DFT results

r2SCAN+U gives a neutral Mn vacancy in MnRb<sub>2</sub>F<sub>6</sub> (P6<sub>3</sub>mc, hexagonal) (in the manganese-rich limit) a defect formation energy of 14.72 eV.

r2SCAN meta-GGA predicts that a neutral Sc vacancy in Zn<sub>3</sub>AgSc<sub>4</sub> (R-3m, rhombohedral) (in the scandium-rich limit) has a defect formation energy of 2.26 eV.